Relaxed structures from a DFT study of these cases:
- B on Si's site with added H near the interface of HfO2 on Si(001)
- B on Si's site near the interface of HfO2 on Si(001)

They can include metastable forms and reference structures, such as a clean host or a free molecule. Learned potentials proposed many of the starting structures, and made any amorphous part.

A periodic cell (BH5Hf39O90Si103), relaxed in r2SCAN:
238
Lattice="10.8885 0 0 0 10.8885 0 -0.3885 -0.5417 31.6355" pbc="T T T"
O 1.35 9.36 0.154
O 1.177 4.129 0.285
Si 7.644 8.388 0.387
Si 0.175 10.484 0.4
Si 5.366 10.72 0.434
Si 2.407 3.071 0.549
Si 7.455 3.192 0.733
Si 5.84 4.986 0.721
Si 10.866 5.188 0.656
Si 2.413 8.233 0.689
Si 1.243 1.309 1.696
Si 9.34 9.482 1.689
Si 6.544 1.352 1.838
Si 9.3 4.035 1.946
Si 3.979 4.122 1.917
Si 6.712 6.799 1.908
Si 3.936 9.519 1.895
Si 1.158 6.75 1.953
Si 8.027 -0.007 3.097
Si 2.558 0.019 3.212
Si 10.733 2.61 3.152
Si 5.288 8.128 3.23
Si 10.651 8.155 3.188
Si 5.225 2.68 3.273
Si 2.591 5.447 3.274
Si 8.055 5.478 3.332
Si 9.36 1.306 4.54
Si 1.197 4.019 4.543
Si 1.17 9.495 4.549
Si 6.68 9.528 4.509
Si 3.877 1.369 4.636
Si 6.604 4.075 4.605
Si 3.918 6.809 4.627
Si 9.439 6.805 4.658
Si 5.308 -0.004 5.882
Si 10.711 -0.036 5.919
Si 8.007 2.697 5.902
Si 8.034 8.187 5.903
Si 2.546 2.751 5.997
Si 5.207 5.403 5.999
Si 10.811 5.416 5.97
Si 2.502 8.1 5.968
Si 6.689 6.78 7.213
Si 3.884 9.552 7.204
Si 1.168 1.344 7.277
Si 6.628 1.362 7.282
Si 9.378 4.056 7.256
Si 9.385 9.491 7.309
Si 3.754 4.194 7.467
Si 1.339 6.62 7.46
Si 5.46 8.346 8.421
Si 2.547 -0.015 8.617
Si 8.03 0.014 8.647
Si 5.227 2.726 8.634
Si 10.752 2.743 8.639
Si 8.017 5.429 8.61
Si 10.75 8.079 8.637
B 2.513 5.375 8.659
H 4.616 7.369 9.321
Si 1.302 4.168 9.885
Si 3.884 1.333 9.997
Si 9.395 1.386 10
Si 6.641 4.076 9.954
Si 9.363 6.755 10.012
Si 1.202 9.488 9.966
Si 6.656 9.549 10.027
Si 3.553 6.397 10.061
Si -0.136 -0.015 11.318
Si 2.516 2.707 11.335
Si 8.009 2.75 11.326
Si -0.137 5.387 11.344
Si 2.52 8.102 11.338
Si 7.939 8.074 11.342
Si 5.212 -0.034 11.365
Si 5.244 5.343 11.36
Si 6.575 1.422 12.613
Si 9.341 9.489 12.569
Si 3.912 3.984 12.735
Si 1.201 6.752 12.728
Si 3.878 9.442 12.745
Si 1.186 1.334 12.751
Si 9.377 4.055 12.752
Si 6.575 6.722 12.761
Si 7.977 0.037 13.794
Si 10.661 8.143 13.953
Si 2.533 -0.047 14.14
Si -0.137 2.717 14.147
Si 5.262 2.668 14.136
Si 2.63 5.399 14.084
Si 5.205 8.071 14.131
Si 7.98 5.362 14.152
Si 6.671 9.584 15.137
Si 9.231 1.312 15.287
Si 9.439 6.753 15.392
Si 1.109 9.417 15.405
Si 3.945 1.272 15.548
Si 1.296 4.078 15.506
Si 6.591 4.018 15.583
Si 3.905 6.71 15.627
Si 8.099 8.334 16.423
Si 10.318 10.595 16.546
Si 1.964 7.612 16.639
Si 5.541 -0.028 16.739
Si 0.316 5.855 16.7
Si 7.672 2.286 16.77
Si 2.9 2.944 16.875
Si 5.135 5.193 17.089
O 9.171 9.475 17.186
O 6.621 1.103 17.307
O 6.963 7.646 17.319
O 4.027 3.998 17.543
O 10.579 0.418 18.01
H 8.37 2.826 17.963
H 2.146 8.043 18.044
O 4.997 9.882 17.957
O -0.034 5.413 18.215
O 2.34 2.311 18.275
O 5.72 5.745 18.519
Hf 5.96 7.995 19.025
Hf 9.217 10.225 19.297
O 7.704 8.978 19.396
Hf 0.984 1.392 19.453
O 1.66 10.289 19.534
O 3.894 7.884 19.569
Hf 3.665 9.995 19.698
O 10.564 2.835 19.775
O 8.567 6.146 19.841
O 8.073 0.893 19.871
O 4.32 1.057 19.923
O 5.964 3.009 20.025
Hf 10.104 4.856 19.962
Hf 3.931 3.164 20.201
O 10.101 8.74 20.299
Hf 6.818 4.951 20.436
O 2.47 4.554 20.476
O 8.494 3.773 20.649
O 5.477 9.72 20.616
O 6.504 7.122 20.734
O 10.474 0.374 20.774
Hf 6.237 0.889 20.767
O 4.804 5.056 21.045
O 2.076 1.966 21.06
Hf 3.327 6.615 21.131
Hf 8.369 7.847 21.164
Hf 9.2 2.006 21.374
O 0.336 5.278 21.538
Hf 0.847 9.579 21.473
O 1.511 7.645 21.573
O 2.941 10.068 21.628
O 7.613 9.9 21.879
O 7.301 1.938 22.175
O 4.037 2.879 22.234
Hf 1.653 3.81 22.278
O 4.411 7.667 22.323
O 9.131 6.354 22.412
O 6.893 4.947 22.486
O 5.234 0.469 22.638
O -0.234 2.824 22.552
Hf 3.188 0.867 22.74
Hf 5.688 9.115 22.749
O 10.18 8.742 22.849
O 3.027 5.434 22.928
Hf 0.154 6.768 22.996
Hf 5.011 4.531 23.217
O 7.406 7.966 23.237
O 1.069 -0.241 23.256
O 9.214 0.772 23.394
O 2.03 2.262 23.676
Hf 8.613 9.758 23.712
Hf 7.83 6.012 24.013
Hf 0.201 1.482 24.086
Hf 6.782 1.492 24.089
O 0.857 5.044 24.056
O 1.635 7.733 24.342
O 5.987 3.252 24.392
O 6.667 10.359 24.428
O 3.299 -0.248 24.489
O 5.722 5.996 24.51
O 9.931 6.661 24.836
O 4.962 8.593 24.751
Hf 2.613 5.994 24.946
O 3.662 4.241 25.088
O 8.542 4.424 25.21
Hf 1.657 9.58 25.265
O 0.247 2.864 25.539
O 5.126 1.343 25.589
O 8.861 9.621 25.702
O 0.725 0.404 25.792
O 7.992 1.518 25.761
Hf 10.511 4.808 25.767
O 7.648 7.05 25.837
Hf 4.785 10.28 25.892
Hf 5.672 7.26 26.096
Hf 4.377 2.998 26.409
O 1.408 5.661 26.545
O 3.658 6.833 26.488
Hf 9.408 7.776 26.57
O 0.349 8.712 26.729
Hf 7.795 3.292 26.847
O 3.056 9.493 26.784
O 5.935 4.189 26.895
O 6.23 9.205 27.047
Hf 8.01 -0.13 27.309
O 2.509 2.698 27.347
Hf 0.48 1.83 27.36
O 9.773 3.386 27.356
O 9.891 5.997 27.51
O 4.496 0.331 27.94
O 9.821 0.5 27.864
O 7.097 1.704 28.017
Hf 2.331 6.669 28.118
O 6.119 6.738 28.111
O 8.898 8.902 28.215
O 1.436 0.224 28.548
O 7.825 4.329 28.74
O 3.674 5.292 28.683
Hf -0.068 9.726 28.692
O 4.735 2.957 28.777
Hf 3.126 9.934 28.806
Hf 5.856 4.895 28.883
Hf 10.087 4.628 29.022
O 1.644 8.465 28.996
O 0.529 2.979 29.092
O 6.94 -0.44 29.19
Hf 2.504 3.623 29.162
O 1.198 5.372 29.186
O 4.388 8.454 29.247
Hf 6.37 8.483 29.179
Hf 5.638 1.169 29.281
O 7.493 7.366 30.494
O 10.221 10.248 30.519
O 4.434 -0.024 30.653
O 2.771 2.431 30.746
O 5.377 4.89 30.803
H 7.286 2.313 30.89
O 9.768 5.109 30.919
H 2.696 7.027 31.171
O 6.092 9.025 31.59

A periodic cell (BH5Hf39O90Si103), relaxed in r2SCAN:
238
Lattice="10.8885 0 0 0 10.8885 0 -0.3885 -0.5417 31.6355" pbc="T T T"
O 1.347 9.345 0.155
O 1.18 4.118 0.284
Si 7.644 8.374 0.381
Si 0.175 10.473 0.399
Si 5.368 10.709 0.43
Si 2.409 3.059 0.547
Si 7.46 3.173 0.735
Si 5.842 4.965 0.722
Si 10.869 5.175 0.653
Si 2.417 8.222 0.684
Si 1.246 1.296 1.696
Si 9.339 9.466 1.686
Si 6.548 1.331 1.839
Si 9.306 4.018 1.942
Si 3.984 4.099 1.923
Si 1.166 6.735 1.948
Si 6.713 6.784 1.903
Si 3.937 9.509 1.893
Si 8.026 -0.027 3.101
Si 2.557 0.006 3.215
Si 10.737 2.595 3.154
Si 5.289 8.113 3.224
Si 10.659 8.143 3.179
Si 5.22 2.642 3.277
Si 2.595 5.432 3.273
Si 8.058 5.461 3.322
Si 9.36 1.289 4.539
Si 1.205 4.003 4.541
Si 6.67 9.511 4.513
Si 6.613 4.043 4.588
Si 3.912 6.809 4.625
Si 9.456 6.779 4.644
Si 1.165 9.486 4.551
Si 3.88 1.333 4.658
Si 5.308 -0.044 5.921
Si 10.702 -0.048 5.927
Si 8.008 2.672 5.905
Si 8.062 8.185 5.882
Si 2.549 2.735 6.001
Si -0.065 5.399 5.971
Si 5.179 5.352 5.966
Si 2.493 8.097 5.972
Si 6.845 6.578 7.055
Si 9.414 4.009 7.247
Si 3.867 9.526 7.244
Si 1.161 1.339 7.28
Si 6.622 1.349 7.292
Si 9.378 9.48 7.33
Si 3.744 4.187 7.48
Si 1.345 6.612 7.459
H 6.154 7.588 8.054
Si 2.53 -0.008 8.623
Si 5.226 2.723 8.641
Si 8.074 5.361 8.621
Si 10.761 8.077 8.643
Si 7.983 -0.023 8.665
Si 10.771 2.731 8.66
B 2.541 5.407 8.665
Si 4.983 8.28 8.877
Si 1.324 4.2 9.875
Si 3.725 6.58 9.912
Si 3.876 1.34 10.006
Si 9.375 1.37 9.997
Si 6.637 4.075 9.965
Si 9.36 6.768 10.011
Si 1.199 9.496 9.981
Si 6.583 9.537 10.072
Si 10.748 -0.002 11.324
Si 2.519 2.736 11.333
Si 8.015 2.756 11.33
Si -0.128 5.402 11.339
Si 5.254 5.408 11.321
Si 2.55 8.113 11.32
Si 5.202 0.004 11.409
Si 7.928 8.083 11.35
Si 6.581 1.453 12.634
Si 9.34 9.5 12.568
Si 1.19 1.355 12.748
Si 3.929 4.032 12.703
Si 9.386 4.069 12.749
Si 1.22 6.773 12.71
Si 6.585 6.726 12.769
Si 3.865 9.463 12.758
Si 7.978 0.049 13.799
Si 10.674 8.155 13.941
Si 2.528 -0.024 14.148
Si -0.132 2.732 14.147
Si 5.26 2.711 14.13
Si 2.638 5.417 14.074
Si 5.207 8.085 14.127
Si 7.989 5.372 14.156
Si 6.67 9.595 15.137
Si 9.235 1.326 15.287
Si 9.45 6.768 15.386
Si 1.107 9.432 15.404
Si 3.949 1.299 15.542
Si 1.306 4.096 15.5
Si 6.596 4.036 15.588
Si 3.909 6.726 15.625
Si 8.102 8.345 16.418
Si 10.318 -0.282 16.544
Si 1.969 7.629 16.637
Si 5.541 -0.013 16.734
Si 0.324 5.87 16.697
Si 7.673 2.298 16.77
Si 2.905 2.962 16.876
Si 5.139 5.209 17.09
O 9.17 9.488 17.184
O 6.623 1.114 17.308
O 6.97 7.654 17.318
O 4.031 4.014 17.549
O 10.58 0.428 18.009
H 8.37 2.837 17.964
H 2.151 8.063 18.041
O 4.995 9.895 17.952
O -0.03 5.423 18.21
O 2.346 2.327 18.277
O 5.724 5.759 18.522
Hf 5.964 8.002 19.023
Hf 9.218 10.232 19.294
Hf 0.986 1.4 19.448
O 7.707 8.985 19.396
O 1.662 10.297 19.531
O 3.896 7.891 19.567
Hf 3.666 10.002 19.693
O 10.566 2.842 19.773
O 8.568 6.154 19.838
O 8.073 0.899 19.87
O 4.319 1.064 19.922
O 5.963 3.016 20.022
Hf 10.106 4.863 19.955
Hf 3.929 3.171 20.192
O 10.103 8.747 20.296
Hf 6.819 4.959 20.432
O 2.47 4.561 20.473
O 8.495 3.779 20.643
O 5.478 9.729 20.612
O 6.506 7.131 20.735
O 10.476 0.381 20.772
Hf 6.236 0.899 20.762
O 4.804 5.063 21.041
O 2.075 1.972 21.058
Hf 3.328 6.62 21.127
Hf 8.372 7.853 21.163
Hf 9.2 2.013 21.369
O 0.335 5.282 21.534
Hf 0.848 9.584 21.468
O 1.511 7.65 21.571
O 2.941 10.074 21.625
O 7.615 9.902 21.879
O 7.302 1.944 22.172
O 4.037 2.885 22.228
Hf 1.653 3.814 22.274
O 4.411 7.672 22.32
O 9.131 6.357 22.41
O 6.892 4.951 22.483
O 5.236 0.476 22.635
O -0.234 2.828 22.55
Hf 3.191 0.873 22.734
Hf 5.69 9.118 22.743
O 10.178 8.743 22.845
O 3.027 5.438 22.925
Hf 0.153 6.771 22.993
Hf 5.01 4.533 23.212
O 7.407 7.969 23.238
O 1.067 -0.241 23.256
O 9.212 0.775 23.394
O 2.031 2.264 23.673
Hf 8.614 9.76 23.711
Hf 7.829 6.014 24.01
Hf 0.201 1.484 24.082
Hf 6.783 1.494 24.085
O 0.857 5.046 24.053
O 1.634 7.734 24.34
O 5.986 3.253 24.388
O 6.665 10.362 24.426
O 3.3 -0.246 24.485
O 5.721 5.997 24.508
O 4.963 8.593 24.748
O 9.93 6.662 24.834
Hf 2.613 5.995 24.943
O 3.66 4.242 25.084
O 8.541 4.424 25.209
Hf 1.657 9.583 25.258
O 0.247 2.865 25.537
O 5.126 1.345 25.587
O 8.858 9.62 25.701
O 0.724 0.406 25.79
O 7.99 1.518 25.761
Hf 10.511 4.808 25.763
O 7.647 7.048 25.837
Hf 4.787 10.28 25.885
Hf 5.671 7.26 26.092
Hf 4.376 2.998 26.405
O 1.407 5.659 26.543
O 3.657 6.831 26.487
Hf 9.407 7.776 26.567
O 0.347 8.714 26.726
Hf 7.795 3.291 26.844
O 3.057 9.491 26.778
O 5.934 4.188 26.894
O 6.229 9.203 27.046
Hf 8.01 -0.131 27.308
O 2.507 2.697 27.344
Hf 0.479 1.829 27.357
O 9.772 3.385 27.354
O 9.891 5.996 27.509
O 4.497 0.328 27.936
O 9.821 0.498 27.863
O 7.098 1.703 28.018
Hf 2.329 6.665 28.115
O 6.116 6.734 28.109
O 8.897 8.9 28.214
O 1.436 0.222 28.545
O 7.824 4.328 28.739
O 3.673 5.29 28.683
Hf -0.068 9.723 28.686
O 4.733 2.953 28.773
Hf 3.125 9.93 28.796
Hf 5.855 4.891 28.881
Hf 10.086 4.626 29.019
O 1.645 8.462 28.992
O 0.529 2.976 29.091
O 6.94 -0.443 29.189
Hf 2.504 3.619 29.16
O 1.198 5.368 29.185
O 4.389 8.454 29.247
Hf 6.37 8.48 29.175
Hf 5.636 1.166 29.277
O 7.492 7.354 30.488
O 10.224 10.24 30.519
O 4.439 -0.027 30.655
O 2.774 2.424 30.743
O 5.374 4.869 30.804
H 7.289 2.294 30.893
O 9.769 5.099 30.919
H 2.7 7.019 31.166
O 6.092 9.012 31.588

A periodic cell (BH5Hf39O90Si103, charge -1, net moment 1 μB), relaxed in r2SCAN:
238
Lattice="10.8885 0 0 0 10.8885 0 -0.3885 -0.5417 31.6355" pbc="T T T"
O 1.354 9.372 0.151
O 1.218 4.17 0.253
Si 7.652 8.39 0.38
Si 0.178 10.495 0.406
Si 5.368 10.717 0.43
Si 2.423 3.087 0.543
Si 7.463 3.191 0.735
Si 5.851 4.987 0.728
Si 0.002 5.201 0.651
Si 2.412 8.244 0.698
Si 1.252 1.331 1.684
Si 9.341 9.487 1.691
Si 6.55 1.347 1.837
Si 9.327 4.036 1.926
Si 3.992 4.124 1.925
Si 6.727 6.805 1.903
Si 3.944 9.527 1.897
Si 1.16 6.762 1.968
Si 8.031 -0.006 3.108
Si 2.569 0.049 3.196
Si 10.746 2.617 3.154
Si 5.306 8.139 3.227
Si 10.647 8.164 3.203
Si 5.236 2.674 3.28
Si 2.606 5.459 3.276
Si 8.089 5.483 3.309
Si 9.371 1.312 4.546
Si 1.21 4.03 4.541
Si 1.177 9.535 4.523
Si 6.687 9.531 4.531
Si 6.647 4.077 4.574
Si 3.939 6.825 4.623
Si 3.887 1.364 4.655
Si 9.433 6.81 4.679
Si 5.305 -0.019 5.915
Si 10.718 -0.029 5.928
Si 8.02 2.701 5.91
Si 2.532 8.173 5.923
Si 8.016 8.176 5.942
Si 2.561 2.77 6.001
Si -0.053 5.428 5.974
Si 5.282 5.422 5.954
Si 1.188 1.349 7.28
Si 6.63 1.36 7.293
Si 9.393 4.069 7.259
Si 6.651 6.807 7.279
Si 3.929 9.513 7.262
Si 9.388 9.488 7.321
Si 3.834 4.239 7.392
Si 1.392 6.7 7.38
B 2.748 5.608 8.467
Si 2.559 -0.023 8.614
Si 5.235 2.75 8.633
Si 10.675 2.658 8.633
Si 8.021 5.429 8.609
Si 5.246 8.12 8.636
Si 10.781 8.082 8.636
Si 7.974 -0.048 8.662
H 1.976 4.86 9.2
Si 3.836 6.678 9.847
Si 3.898 1.332 9.991
Si 9.339 1.322 10.01
Si 6.653 4.081 9.969
Si 9.373 6.76 10.007
Si 1.218 9.489 9.98
Si 6.587 9.47 10.011
Si 0.978 3.833 10.241
Si -0.134 -0.025 11.324
Si 8.006 2.74 11.335
Si 5.245 5.405 11.299
Si 2.575 8.09 11.29
Si 7.94 8.074 11.343
Si 5.219 -0.048 11.364
Si 2.55 2.626 11.427
Si 10.681 5.41 11.44
Si 6.57 1.415 12.617
Si 9.349 9.478 12.575
Si 3.939 4.03 12.706
Si 1.247 6.767 12.709
Si 3.868 9.441 12.749
Si 1.185 1.287 12.799
Si 9.338 4.042 12.801
Si 6.581 6.709 12.762
Si 7.98 0.03 13.796
Si 10.686 8.132 13.946
Si 5.256 2.683 14.124
Si 2.637 5.394 14.083
Si 5.207 8.067 14.121
Si 2.534 -0.084 14.183
Si -0.133 2.708 14.153
Si 7.946 5.356 14.189
Si 6.672 9.575 15.137
Si 9.235 1.304 15.292
Si 9.448 6.747 15.384
Si 1.112 9.389 15.436
Si 1.302 4.069 15.507
Si 3.951 1.277 15.552
Si 6.574 4.004 15.608
Si 3.911 6.704 15.631
Si 8.108 8.328 16.417
Si 10.32 10.586 16.549
Si 5.549 -0.031 16.738
Si 0.314 5.842 16.696
Si 1.964 7.585 16.659
Si 7.676 2.276 16.776
Si 2.904 2.944 16.881
Si 5.129 5.184 17.102
O 9.167 9.475 17.199
O 6.635 1.086 17.327
O 6.984 7.638 17.332
O 4.016 3.999 17.591
O 10.578 0.415 18.018
H 8.374 2.819 17.968
O 5.002 9.879 17.965
H 2.141 8.001 18.069
O -0.045 5.4 18.214
O 2.34 2.309 18.286
O 5.722 5.748 18.531
Hf 5.963 7.997 19.015
Hf 9.212 10.227 19.298
O 7.697 8.985 19.407
Hf 0.979 1.392 19.451
O 1.663 10.292 19.542
O 3.898 7.891 19.577
Hf 3.67 10.001 19.698
O 10.563 2.837 19.785
O 8.073 0.898 19.881
O 4.316 1.065 19.926
O 8.567 6.153 19.851
O 5.958 3.014 20.031
Hf 10.103 4.859 19.961
Hf 3.921 3.172 20.18
O 10.097 8.746 20.306
Hf 6.814 4.96 20.432
O 2.466 4.564 20.476
O 8.489 3.777 20.645
O 5.474 9.736 20.628
O 6.501 7.13 20.736
O 10.473 0.377 20.781
Hf 6.234 0.906 20.768
O 4.801 5.066 21.045
O 2.071 1.972 21.062
Hf 3.33 6.625 21.132
Hf 8.363 7.851 21.166
Hf 9.201 2.013 21.374
O 0.334 5.284 21.54
Hf 0.849 9.588 21.475
O 1.512 7.653 21.576
O 2.942 10.077 21.633
O 7.612 9.906 21.888
O 7.303 1.948 22.18
O 4.028 2.894 22.226
Hf 1.656 3.816 22.276
O 4.412 7.675 22.33
O 9.132 6.362 22.42
O 6.891 4.957 22.486
O 5.235 0.487 22.643
O -0.234 2.833 22.556
Hf 3.19 0.88 22.735
Hf 5.687 9.127 22.751
O 3.026 5.443 22.93
O 10.183 8.749 22.858
Hf 0.155 6.775 22.998
Hf 5.008 4.538 23.212
O 7.404 7.971 23.241
O 1.069 -0.232 23.26
O 9.214 0.779 23.4
O 2.032 2.271 23.678
Hf 8.614 9.764 23.714
Hf 7.829 6.018 24.016
Hf 0.202 1.492 24.088
Hf 6.785 1.5 24.093
O 0.859 5.054 24.06
O 1.639 7.743 24.343
O 5.978 3.255 24.386
O 6.666 10.367 24.429
O 3.303 -0.234 24.49
O 5.723 6.002 24.513
O 9.935 6.67 24.841
O 4.962 8.602 24.756
Hf 2.617 6.005 24.949
O 3.663 4.251 25.093
O 8.545 4.431 25.215
Hf 1.66 9.592 25.266
O 0.251 2.875 25.541
O 5.134 1.351 25.603
O 8.857 9.63 25.705
O 0.729 0.416 25.795
O 7.994 1.528 25.766
Hf 10.517 4.82 25.771
O 7.652 7.058 25.838
Hf 4.784 10.288 25.897
Hf 5.677 7.269 26.098
Hf 4.385 3.009 26.413
O 1.414 5.677 26.549
O 3.664 6.843 26.49
Hf 9.413 7.788 26.572
O 0.349 8.726 26.723
O 3.055 9.506 26.787
Hf 7.804 3.299 26.855
O 5.947 4.198 26.894
O 6.23 9.211 27.051
Hf 8.013 -0.124 27.316
O 2.514 2.708 27.349
Hf 0.485 1.841 27.363
O 9.782 3.398 27.359
O 9.894 6.009 27.513
O 4.5 0.335 27.947
O 9.824 0.512 27.865
O 7.103 1.71 28.025
Hf 2.349 6.685 28.126
O 6.125 6.744 28.113
O 8.905 8.915 28.217
O 1.439 0.236 28.55
O 7.834 4.337 28.744
O 3.685 5.298 28.684
Hf -0.066 9.738 28.698
O 4.744 2.963 28.768
Hf 3.128 9.946 28.817
Hf 5.864 4.901 28.888
Hf 10.098 4.643 29.027
O 1.64 8.478 28.995
O 0.536 2.989 29.094
O 6.939 -0.436 29.191
Hf 2.51 3.632 29.166
O 1.209 5.384 29.182
O 4.368 8.437 29.228
Hf 6.358 8.488 29.189
Hf 5.642 1.177 29.289
O 7.498 7.369 30.483
O 10.224 10.258 30.521
O 4.43 -0.037 30.64
O 2.793 2.433 30.738
O 5.386 4.885 30.803
H 7.27 2.31 30.884
O 9.786 5.133 30.917
H 2.687 7.032 31.178
O 6.087 9.018 31.563

A periodic cell (BH5Hf39O90Si103), relaxed in HSE06:
238
Lattice="10.8885 0 0 0 10.8885 0 -0.3885 -0.5417 31.6355" pbc="T T T"
O 6.483 9.588 0
O 1.338 9.367 0.193
O 1.171 4.146 0.325
Si 7.632 8.406 0.411
Si 0.165 10.492 0.411
Si 5.373 10.74 0.463
Si 2.397 3.087 0.571
Si 5.832 4.98 0.744
Si 10.858 5.201 0.67
Si 2.4 8.247 0.732
Si 7.447 3.194 0.788
Si 1.228 1.329 1.699
Si 9.327 9.496 1.709
Si 6.536 1.355 1.89
Si 3.975 4.115 1.949
Si 6.685 6.812 1.914
Si 3.929 9.539 1.918
Si 9.295 4.054 1.968
Si 1.137 6.76 1.984
Si 8.017 -0.008 3.134
Si 2.551 0.061 3.208
Si 10.723 2.616 3.165
Si 10.623 8.165 3.21
Si 5.211 2.674 3.317
Si 2.583 5.455 3.286
Si 8.018 5.485 3.331
Si 5.276 8.138 3.251
Si 1.209 4.011 4.544
Si 6.662 9.528 4.543
Si 1.141 9.556 4.516
Si 9.349 1.32 4.559
Si 6.594 4.081 4.625
Si 3.915 6.803 4.641
Si 3.865 1.357 4.682
Si 9.365 6.83 4.664
Si 5.286 -0.034 5.934
Si 10.694 -0.017 5.938
Si 7.994 2.696 5.923
Si 10.72 5.364 5.904
Si 2.539 8.22 5.89
Si 2.538 2.749 6.028
Si 5.218 5.411 6.025
Si 7.973 8.18 5.965
Si 1.045 6.92 7.154
Si 1.163 1.343 7.298
Si 6.621 1.35 7.301
Si 9.365 4.04 7.293
Si 6.623 6.798 7.3
Si 3.918 9.501 7.298
Si 9.324 9.538 7.315
Si 3.807 4.154 7.481
H 2.016 6.127 8.172
Si 2.552 -0.017 8.621
Si 8.006 5.425 8.615
Si 7.97 -0.006 8.686
Si 5.255 2.706 8.667
Si 10.766 2.741 8.669
Si 5.211 8.077 8.666
Si 10.666 8.171 8.684
B 2.729 5.243 8.866
Si 1.339 4.135 9.941
Si 3.899 1.311 10.013
Si 9.391 1.362 10.005
Si 6.669 4.064 9.981
Si 3.851 6.607 9.954
Si 9.358 6.733 10.023
Si 1.234 9.491 9.987
Si 6.585 9.462 10.009
Si -0.122 -0.019 11.325
Si 8.036 2.736 11.34
Si 2.58 8.082 11.313
Si 7.947 8.075 11.345
Si 5.233 -0.058 11.373
Si 2.551 2.682 11.366
Si -0.106 5.39 11.352
Si 5.301 5.378 11.359
Si 6.589 1.414 12.61
Si 9.355 9.484 12.565
Si 3.948 4.01 12.711
Si 1.244 6.762 12.708
Si 3.882 9.443 12.747
Si 1.203 1.322 12.764
Si 9.402 4.053 12.753
Si 6.623 6.714 12.78
Si 7.99 0.029 13.789
Si 10.689 8.138 13.933
Si 2.548 -0.054 14.148
Si -0.116 2.714 14.145
Si 5.278 2.677 14.116
Si 2.65 5.397 14.066
Si 5.222 8.065 14.118
Si 8.013 5.357 14.162
Si 6.681 9.578 15.13
Si 9.249 1.304 15.273
Si 9.47 6.757 15.383
Si 1.12 9.407 15.398
Si 3.965 1.28 15.531
Si 1.319 4.08 15.491
Si 6.608 4.014 15.57
Si 3.926 6.7 15.606
Si 8.117 8.334 16.411
Si 10.33 10.586 16.538
Si 1.987 7.6 16.617
Si 5.552 -0.028 16.726
Si 7.685 2.278 16.745
Si 0.337 5.851 16.687
Si 2.918 2.944 16.86
Si 5.15 5.188 17.075
O 9.181 9.476 17.18
O 6.637 1.099 17.283
O 6.988 7.654 17.317
O 4.042 3.997 17.523
H 8.382 2.812 17.939
O 10.594 0.407 18.002
H 2.183 8.032 18.019
O 5.006 9.895 17.953
O -0.029 5.409 18.196
O 2.35 2.307 18.253
O 5.732 5.744 18.503
Hf 5.978 7.993 19.017
Hf 9.229 10.223 19.291
Hf 1 1.391 19.439
O 7.72 8.972 19.404
O 1.679 10.294 19.532
O 3.911 7.892 19.568
Hf 3.684 9.999 19.701
O 10.579 2.831 19.774
O 8.085 0.882 19.881
O 4.333 1.061 19.942
Hf 10.12 4.85 19.947
O 8.586 6.141 19.855
O 5.972 3.007 20.048
Hf 3.943 3.167 20.214
O 10.108 8.747 20.303
Hf 6.832 4.949 20.445
O 2.486 4.562 20.483
O 8.51 3.769 20.637
O 5.49 9.727 20.619
O 6.52 7.113 20.721
O 10.491 0.375 20.761
Hf 6.249 0.89 20.778
O 2.091 1.978 21.049
O 4.817 5.058 21.05
Hf 3.341 6.618 21.131
Hf 8.378 7.843 21.162
Hf 9.215 2.005 21.365
O 0.341 5.275 21.533
Hf 0.855 9.579 21.467
O 1.519 7.646 21.573
O 2.945 10.074 21.625
O 7.615 9.893 21.891
O 7.323 1.927 22.187
O 4.037 2.887 22.241
Hf 1.659 3.812 22.275
O 4.425 7.67 22.319
O 9.139 6.359 22.422
O -0.222 2.818 22.549
O 6.902 4.943 22.493
O 5.242 0.474 22.644
Hf 3.193 0.868 22.734
O 10.189 8.741 22.848
Hf 5.698 9.115 22.753
O 3.037 5.442 22.928
Hf 0.159 6.768 22.994
Hf 5.016 4.536 23.219
O 7.414 7.962 23.238
O 1.083 -0.242 23.256
O 9.238 0.759 23.397
O 2.036 2.259 23.667
Hf 8.619 9.754 23.712
Hf 7.839 6.011 24.019
Hf 0.212 1.481 24.082
Hf 6.776 1.49 24.095
O 0.866 5.048 24.056
O 1.635 7.732 24.345
O 5.967 3.243 24.399
O 6.674 10.358 24.427
O 3.312 -0.255 24.486
O 5.74 5.99 24.517
O 9.936 6.652 24.84
O 4.979 8.586 24.758
Hf 2.614 5.997 24.943
O 3.668 4.252 25.084
O 8.549 4.42 25.223
Hf 1.665 9.585 25.256
O 0.25 2.859 25.54
O 5.131 1.335 25.603
O 8.862 9.611 25.703
O 0.74 0.407 25.788
O 7.986 1.514 25.768
Hf 10.518 4.803 25.768
O 7.658 7.046 25.843
Hf 4.795 10.271 25.89
Hf 5.683 7.252 26.103
Hf 4.387 3.002 26.396
O 1.416 5.658 26.544
O 3.662 6.829 26.488
Hf 9.421 7.773 26.567
O 0.352 8.721 26.727
O 3.064 9.492 26.778
Hf 7.81 3.285 26.863
O 5.945 4.171 26.911
O 6.231 9.188 27.052
Hf 8.027 -0.136 27.313
O 2.524 2.694 27.347
Hf 0.495 1.827 27.358
O 9.789 3.388 27.361
O 9.907 5.992 27.513
O 4.514 0.31 27.948
O 9.839 0.493 27.862
O 7.125 1.695 28.036
Hf 2.337 6.652 28.114
O 6.117 6.726 28.125
O 8.917 8.901 28.213
O 1.447 0.216 28.55
O 7.833 4.323 28.745
O 3.684 5.279 28.684
Hf -0.058 9.722 28.692
O 4.744 2.94 28.787
Hf 3.131 9.924 28.787
Hf 5.859 4.876 28.896
Hf 10.103 4.625 29.026
O 1.656 8.452 28.985
O 0.544 2.975 29.088
O 6.952 -0.453 29.185
Hf 2.517 3.613 29.166
O 1.214 5.358 29.187
Hf 6.371 8.478 29.179
Hf 5.654 1.154 29.282
O 4.399 8.468 29.272
O 7.478 7.385 30.523
O 10.232 10.241 30.526
O 4.47 0.005 30.684
O 2.761 2.453 30.773
O 5.38 4.848 30.818
H 7.281 2.305 30.949
O 9.782 5.109 30.923
H 2.677 7.032 31.219
